DFT results

1. amorphous InGaZnO4 slab bearing 6.9 OH per square nanometer of surface, band of the O-H stretch of weakly hydrogen-bonded OH bonded to two Zn (one mode per cell) at the reacting site before the step O-H* + O-MoO2Cl* → (O)2MoO2* + HCl (earlier: MoO2Cl2 binds at O-H and loses Cl as HCl), cell covering 1.2 square nanometres: r²SCAN+rVV10 (remark: such values missed their lab check in r2SCAN+rVV10; one small patch, and a learned potential made the glass; rough for a hydrogen-bonded group) Morse estimate of the anharmonic vibrational wave number 3530 1/cm
2. beta-SiC, defect pair of a C-on-Si antisite defect and an Al-on-Si substitution, 3C polytype, charge -1, Cs symmetry, local vibrational mode: the 3rd highest of 4, in a phonon gap: r²SCAN (remark: its lab check passed, but had no case like this) change in harmonic wavenumber when the defect's carbon-12 atom is replaced by carbon-13 -3.3 1/cm
3. isolated HfO2(011) slab of 5 cation layers cleaved from the bulk polar orthorhombic Pmn21 phase, indexed on a 3.4 × 5.1 × 3.8 Å cell, at -3% biaxial strain, bare, faces named by its polarization as cut: r²SCAN+rVV10 (remark: this method missed its lab check; the film left that phase as it relaxed, and what it became depends on the search) relative change in interlayer spacing from the bulk value for cation layers 1 and 2 (layer 1 at the positive face of the polarisation) 2.9 %, relative change in interlayer spacing from the bulk value for cation layers 2 and 3 (layer 1 at the positive face of the polarisation) 3.5 %, relative change in interlayer spacing from the bulk value for cation layers 3 and 4 (layer 1 at the positive face of the polarisation) 3.5 %, relative change in interlayer spacing from the bulk value for cation layers 4 and 5 (layer 1 at the positive face of the polarisation) 2.9 %
4. Cl-terminated Si(111) (one Cl per top-layer Si atom), Xe atom (no bond to the surface) of reacted XeF2 (split into Xe (with no bond to the surface) and 2 × F (on Si)), θ = 0.87 nm⁻²: r²SCAN on r²SCAN+rVV10 geometries (remark: other products may be lower) Xe Bader charge (ground state) 0.01 e, Bader charge on core-ionised Xe, counting the hole's positive charge 0.98 e, increase in the adsorbate's Bader electron population with the core hole (an overestimate of the charge transfer) 0.05
5. interstitial H in amorphous In2O3 (in cells of 150 atoms), mean over sites, Fermi level at the conduction band minimum, against ½H2: HSE06 (relaxed in HSE06) (remark: a learned potential made the glass; not checked against measurements) defect formation energy, q = +1 -1.32 eV, ΔE_f for q = -1, considering only hydridic H for q = -1 1.75 eV
6. Se-doped 2H-WS2 (P63/mmc) with 1% of S sites substituted (3.7×10²⁰ cm⁻³), layered bulk, periodic dopants (q = 0), undoped r2SCAN+rVV10 cell, w/o SOC: TASK on r²SCAN+rVV10 geometries (remark: not checked against measurements) theoretical intrinsic band gap of the host material 1.374 eV, theoretical E_LUMO − E_HOMO of the doped cell over the sampled k-points 1.370 eV
7. Ga+Gd co-substituted rocksalt AlN (cation-site fractions: 8.33% Ga, 8.33% Gd), 0 GPa, Al40Ga4Gd4N48 quasirandom supercell, single configuration: DFT-LDA (remark: not checked against measurements) cell parameter a 4.134 Å
8. Co single adatom on one-layer WSe2, 3% biaxial stretch: HSE06//r²SCAN+rVV10 (remark: the same calculation in r2SCAN+rVV10 missed its lab check on barriers; the adatom is metastable, as it's lower once it enters or rearranges the surface; assumes that the spin changes freely along the path) lowest hopping diffusion barrier 0.216 eV
9. initially bare rutile GeO2(110), after replacing 0.9 O per nm² by 2 Cl each, 1.07 nm² cell: HSE06//r²SCAN+rVV10 (remark: sensitive to the slab's thickness) energy of the highest occupied electronic state in the slab's upper half, with the vacuum level at zero -8.73 eV, LUMO energy of the top half of the slab with respect to the vacuum level -5.60 eV
10. GaP (F-43m), recoil event initiated on the gallium sublattice, single 18.8 eV recoil event, 4 P nearest neighbours, 144-atom supercell at 0 K, initial velocity ~3° from [100] and 53° from the vector to one of those neighbours, aimed to miss the P atom 4.2 Å ahead by 1.8 Å: r²SCAN molecular dynamics kinetic energy of the primary knock-on atom at 59.41 fs 5.39 eV, kinetic energy of the primary knock-on atom at 86.4 fs 0.07 eV, kinetic energy of the primary knock-on atom at 132.57 fs 0.11 eV, kinetic energy of the primary knock-on atom at 194.89 fs 0.02 eV, kinetic energy of the primary knock-on atom at 294.03 fs 0.30 eV, kinetic energy of the primary knock-on atom at 434.9 fs 0.05 eV
11. β-Si3N4 (P63/m), Se on N's site, 2c (on the threefold axis) N site, charge -1, no free-carrier scattering, 1e20 defects/cm³, averaged over directions: PBEsol (partly with r²SCAN force constants) + T-matrix and Boltzmann transport (remark: the same calculation in r2SCAN missed its lab check on dopants that give free carriers; the defect's scattering is probably a little low; may not be converged in the phonon mesh; this method makes the pure crystal's conductivity far too high) increase in thermal resistivity at 300 K 10 m K/kW
12. α-Al2O3 (R-3c), defect pair of a La-on-Al substitution and a C-on-Al substitution, charge +2, spin 1/2, about C1 symmetry, nucleus: Al with 6 O at 1.84 to 1.97 Å, 3.75 Å from the atom with the most spin: HSE (remark: the isotropic part lacks core polarization) ²⁷Al Fermi contact coupling A_iso 12.8 MHz, ²⁷Al anisotropic hyperfine constant b (A∥ = a + 2b) 4.81 MHz
13. TaN(100) (cubic, clean, distorted), surface Ta atom (bonded to H and 5 N; 0.6 Å below the adsorbate-free surface's top heavy atom; one of 3 alike) beside intact adsorbed trisilylamine, θ = 0.65 nm⁻²: PBEsol ΔSCF on r²SCAN+rVV10 geometries (remark: its lab check passed, but had no case like this; the thin slab distorts; the surface is metastable, as it has a lower form; the slab is probably too thin, so it may be 0.4 eV off; at best metastable, as a reacted form is lower; a bond of the surface opens) Ta 4f7/2 core-level shift with respect to the substrate line -0.36 eV
14. Al(CH3)2_ad on the Al3Sc(111) facet terminated by both Al and Sc and already bearing Br adatoms at an areal density of 8.6 nm⁻², 1.16 nm² of surface per periodic cell: r²SCAN+rVV10//rev-vdW-DF2 (remark: the same calculation in rev-vdW-DF2 missed its lab check on clean surfaces; the layer rearranges into a higher form than its reference, and a lower one may exist; an adsorbed state may be short-lived) E_form (ref. Al(s), CH4(g), H2(g)) 0.75 eV
15. NbN (P-6m2), Ag migration by the vacancy mechanism, on Nb's site, paired with a vacancy of Nb: r²SCAN (remark: not checked against measurements) solute–vacancy binding energy (positive = attractive) 0.50 eV
16. reaction Al(CH3CH(CH2)CH3)Cl* → Al(CH3CH(CH2)CH3)* + Cl* on Al-terminated D023-ZrAl3(110): harmonic transition-state theory on r²SCAN+rVV10//rev-vdW-DF2 (remark: the same calculation in rev-vdW-DF2 missed its lab check on barriers) log₁₀ of the forward rate constant k_f (s⁻¹) at 200 °C 10.9, log₁₀ of the forward rate constant k_f (s⁻¹) at 300 °C 11.2, log₁₀ of the forward rate constant k_f (s⁻¹) at 400 °C 11.4, base-10 logarithm of the per-site reverse rate constant in s⁻¹ at 300 °C and unit coverages 11.6
17. zinc-blende GaAs (F-43m), Mo on Ga's site, net spin 1 μB at charge 0 and 0 μB at charge -1: HSE (remark: the spin is unsure) charge-state transition level (0/-1) referenced to the VBM 1.24 eV, charge-state transition level (0/-1) under the CBM 0.11 eV [experiment: GaAs (F-43m): defect level below the conduction band = 0.806 eV (for Mo, acceptor, substitutional, Ga site uncertain, luminescence)]
18. ZnO, defect pair of a Sn-on-Zn substitution and a Mg-on-Zn substitution, charge +1, spin 1/2, about Cs symmetry, nucleus: O with 4 Zn at 1.96 to 1.99 Å, 3.79 Å from the atom with the most spin: r²SCAN on HSE06 geometries (remark: probably depends on the cell's size; in a test radical the isotropic part was over 25% off the all-electron value) isotropic hyperfine parameter a for ¹⁷O -18.5 MHz, anisotropic part b of the ¹⁷O hyperfine interaction (A∥ = a_iso + 2b) -0.71 MHz
19. oxygen vacancy with 2 incorporated hydrogen atoms near the interface of amorphous ZrO2 on amorphous Al2O3, 0.1 Å deep in a-Al2O3, measured from interface 1: TASK (remark: one site in one model; a metastable level in HSE06; the glass itself may hold the carrier; the same calculation in HSE06 missed its lab check) ε(+2/+1) − E_VBM, a-ZrO2 3.99 eV
20. bare Pd(111) slab, C atom (bonded to H and 2 C, and to Pd of the surface) of intact adsorbed hexafluoroacetylacetone (enol), θ = 0.95 nm⁻²: r²SCAN ΔSCF on r²SCAN+rVV10 geometries (remark: its lab check passed, but had no case like this) C 1s binding energy (referenced to the Fermi level, calibrated to one measured line) 284.28 eV
21. the aqueous conversion of [Mo(C4H4O6)(H2O)3]⁺ (octahedral, quartet, ligand bound by 1 alcohol OH and 2 carboxyl O, protonated at alcohol O and coordinated alcohol O) to [Mo(C4H5O6)(OH)(H2O)4]⁺ (octahedral, quartet, ligand bound by 1 carboxyl O, protonated at alcohol O ×2 and carboxyl O), balanced by liquid water; ligand, in any protonation state: L-tartrate: r²SCAN-D4/SMD//B3LYP-D4 with no outer waters (remark: not checked against measurements) Gibbs energy change under standard-state conditions at 25 °C 23.6 kJ mol⁻¹
22. dissociation of Ir(CH2CHCH2)3* into Ir(CH2CHCH2)2* and CH2CHCH2* on the Ir(111) surface precovered with CH2CHCH2 at 3.1 nm⁻², 1.61 nm² of surface per periodic cell: optB88-vdW//rev-vdW-DF2 (remark: the same calculation in rev-vdW-DF2 missed its lab check on clean surfaces' barriers; any barrier to entering the layer is left out) transition-state energy referenced to the vapour-phase reactant -0.43 eV
23. the reaction NiCp(NO)* → Ni(NO)* + (Cp)* on Ni-terminated δ-Ni2Si(100) (axes b < a < c) precovered with 5.7 CH3 per nm², 1.05 nm² cell: harmonic transition-state theory on rev-vdW-DF2 (remark: this method missed its lab check on clean surfaces' barriers; the layer rearranges into a higher form than its reference, and a lower one may exist; may be too fast, as any rise to the separated fragments isn't counted) log₁₀ of the forward rate constant k_f (s⁻¹) at 200 °C -2.0, log₁₀ of the forward rate constant k_f (s⁻¹) at 300 °C 0.8, log₁₀ of the forward rate constant k_f (s⁻¹) at 400 °C 2.8, log10 of the probability of reaction per impinging gas molecule at 300 °C, provided the layer does not block it -4.5
24. uncovered (110) surface of TiO2 with the rutile structure, ordered monolayer of the thiol C10H5F17S (R-SH → RS* + H*, R = 1H,1H,2H,2H-perfluorodecyl, H* on a surface anion), 3.49 molecules/nm², 2 per cell: BEEF-vdW on rev-vdW-DF2 geometries (remark: not checked against measurements; sensitive to the slab's thickness; protons moved, so the layer isn't quite the equation's product) energy change per molecule on reaction of the gas with the uncoated surface (negative if energy is released) -1.35 eV
25. reaction Ru(EtCp)2(g) + AlH3(N(CH3)3)(g) → RuAl(s) + 3/2 CH3CCH(g) + 23/4 C2H4(g) + HCN(g): RPBE//rev-vdW-DF2 (remark: this method missed its lab check, putting depositions too far uphill) electronic energy change of the reaction, ΔE 3.97 eV, Gibbs free energy of reaction at 200 °C and 1 bar partial pressure of each gas -1.55 eV, Gibbs free energy of reaction at 300 °C and 1 bar partial pressure of each gas -2.62 eV, Gibbs free energy of reaction at 400 °C and 1 bar partial pressure of each gas -3.68 eV
26. an antiparallel bilayer of CdCl2 on GaSe in AbbA CbA stacking, sites lettered from the bottom, anions in capitals, strained to a common lattice: DFT-LDA (remark: not checked against measurements) vacuum-aligned VBM (upper-side vacuum) -5.881 eV, CBM energy referenced to the top-surface vacuum level -4.106 eV
27. SiO2 on Si(111), O atom (bonded to 2 Si at 1.62 to 1.64 Å with an angle of 153°; 1.9 Å from the defect's centre; 1.0 Å into the amorphous SiO2 from the interface) at a Si vacancy (charge -1; spin moment 1 μB; 0.9 Å into the Si from the interface) in a stack: PBEsol ΔSCF on HSE06 geometries (remark: atoms' shifts narrowly missed their lab check; one small model of the interface; the carrier is trapped on other atoms nearby) initial-state component of the O 1s CLS vs. the same atom in the defect-free cell -0.36 eV, O 1s chemical shift due to final-state effects, relative to the same atom in the defect-free system 0.16 eV
28. a free-standing (001) film of 3 cation layers cut from polar orthorhombic (Pca21) ZrO2, polar axis c, with 1 × (F⁻ added on the positive face and O replaced by F on the negative face) per 27 Å² cell: r²SCAN on r²SCAN+rVV10 geometries (remark: not checked against measurements; the bare film is only metastable) energy change ΔE on adding charges to the faces of the bare film by uptake of HF and loss of H2O (per pair, negative when favoured) -4.015 eV
29. amorphous In-Ga-Zn oxide (In:Ga:Zn = 2:3:1), Ga atom (bonded to 5 O; 2.35 Å from the defect) at interstitial H (charge -1; as a hydroxyl; nearest metals Ga at 2.3 Å, In at 2.7 Å, In at 2.8 Å, In at 3.1 Å and Ga at 3.2 Å): LAK on r²SCAN geometries (remark: such values missed their lab check; a learned potential made the glass; it may ionize in a larger cell; metals trap two of the electrons, and in HSE06 such forms are almost never as stable as charge +1) C_Q(⁷¹Ga) 13.3 MHz
30. Al (Fm-3m), substitutional-interstitial Co-O pair (Co on the Al site), periodic simulation cell of 108 sites: RPBE on rescaled r²SCAN geometries (remark: not checked against measurements; too high if the lone guest has a lower state with a moment; may not be converged with the k-mesh) maximum binding energy among the configurations examined (attraction positive) 0.010 eV
31. GaN, defect pair of a Sn-on-Ga substitution and a S-on-N substitution, total spin moment of 0 μB in the +2 charge state and 1 μB in the +1 charge state, with a metastable structure in the +2 charge state: r²SCAN (remark: the pair isn't bound at some charges; such energies were too low in their lab check) vertical photoionisation energy for electron release from charge state +1 0.81 eV, vertical emission energy for radiative hole capture at charge state +1 1.56 eV
32. indium gallium oxide (amorphous, 1 In per 5 Ga), O atom (bonded to 3 Ga; 2.49 Å from the defect) at interstitial H (charge -1; as a hydroxyl; nearest metals Ga at 2.6 Å, Ga at 2.6 Å, Ga at 2.8 Å, Ga at 2.8 Å and In at 3.0 Å): LAK on r²SCAN geometries (remark: such values missed their lab check; a learned potential made the glass; the structure isn't a minimum in HSE06; metals trap two of the electrons, and in HSE06 such forms are almost never as stable as charge +1; includes a lasting rearrangement of the glass) ¹⁷O C_Q 4.06 MHz